| formula | space group | functional | principal EFG component V_zz at the Lu site [×10²¹ V/m²] | Lu-site field-gradient asymmetry parameter | Lu quadrupolar coupling magnitude [MHz] | max. NQR freq. (Lu) [MHz] | principal EFG component V_zz at the Po site [×10²¹ V/m²] | Po-site field-gradient asymmetry parameter |
|---|---|---|---|---|---|---|---|---|
| LuPoBr | No. 59 | r2SCAN+rVV10 | 8.04 | 0.25 | 679 | 145 | 11.1 | 0.59 |